{"compound": "tetragonal Co4MgGe6", "space_group": "I-42m, #121", "method": "r²SCAN", "formation energy from the elements [eV per atom]": -0.12}
{"compound": "orthorhombic WNbTlO6", "space_group": "Ima2, #46", "method": "r²SCAN", "magnetization M [μB per atom]": 0.00}